Crystal; Case; Method; r_min(Ta–As), charge state q = +2 [angstrom]; Magnitude of the Ta displacement from its lattice site for defect charge +2 [angstrom]; r_min(Ta–As), charge state q = +1 [angstrom]; Magnitude of the Ta displacement from its lattice site for defect charge +1 [angstrom]; r_min(Ta–As), charge state q = 0 [angstrom]; Magnitude of the Ta displacement from its lattice site for defect charge 0 [angstrom]
luzonite-type Ga₃AlAs₄; tantalum-on-aluminum substitution (TaAl), an ordered alloy; HSE06; 2.49; 0.02; 2.50; 0.02; 2.52; 0.01